We ran RPA@r2SCAN on LiAlS2 (P-3m1) and found that its E_f is -1.6 eV/atom.